{"compound": "CrCo2In Heusler alloy", "method": "LDA", "density of states within about 0.2 eV of the Fermi level [states/eV per atom]": 1.269, "mean Fermi velocity [10⁵ m/s]": 1.193, "spin polarisation near the Fermi level [%]": 86.75, "largest spin moment on one atom [μB]": 1.626}